MgY3Sn2 (space group P4/mmm)
functional: HSE06 hybrid DFT
average volume per atom: 26.8 Å³ per atom

CaTaN2 (space group I41/amd)
functional: HSE06 hybrid DFT
average volume per atom: 11.8 Å³ per atom

PbMgSe2 (space group C2/m)
functional: DFT (PBEsol)
average volume per atom: 24.4 Å³ per atom

tetragonal Ti-Ni-Zn compound Ti2NiZn5 (space group I4/mmm)
functional: r2SCAN+rVV10
average volume per atom: 13.7 Å³ per atom

monoclinic ordered Mo0.75W0.25Se2 (space group Cm)
functional: GFN1-xTB (tight binding)
remark: doubtful: it relaxed to a cell whose proportions differ from the given one's by over 8%
average volume per atom: 19.6 Å³ per atom

tetragonal Ni-Co-Cu-In compound Ni2CoCuIn8 (space group P422)
functional: r2SCAN+rVV10
average volume per atom: 18.3 Å³ per atom

monoclinic ordered PbS0.2Se0.8 (space group C2/m), -1% biaxial strain in the (001) plane
functional: DFT (PBEsol)
average volume per atom: 27.5 Å³ per atom

orthorhombic HNiO2 (space group Pmn21)
functional: r2SCAN+rVV10
average volume per atom: 8.0 Å³ per atom

orthorhombic ordered NbCoGe0.5Si0.5 (space group Pmc21)
functional: r2SCAN meta-GGA
average volume per atom: 13.5 Å³ per atom

Zr8NiRuGa2 (space group P422)
functional: r2SCAN meta-GGA
average volume per atom: 19.8 Å³ per atom

MnFeCoNi (space group I-4m2), at 3 GPa
functional: DFT (PBEsol)
average volume per atom: 10.2 Å³ per atom

NbVN2 (space group Pmm2)
functional: DFT (PBEsol)
average volume per atom: 9.5 Å³ per atom

orthorhombic ordered Mg0.25Hg0.5Zn0.25Se (space group Ama2)
functional: DFT (PBEsol)
average volume per atom: 26.5 Å³ per atom

orthorhombic In3B2As5 (space group Imm2), +1.5% biaxial strain in the (100) plane
functional: PET-OMAD-S (machine-learned potential)
average volume per atom: 21.8 Å³ per atom

trigonal Nb-Mn-Ni compound NbMn8Ni3 (space group P3m1)
functional: SevenNet-l3i5 (machine-learned potential)
average volume per atom: 11.6 Å³ per atom

monoclinic Cu4Al2InBS8 (space group C2), -0.5% biaxial strain in the (001) plane
functional: r2SCAN meta-GGA
average volume per atom: 17.8 Å³ per atom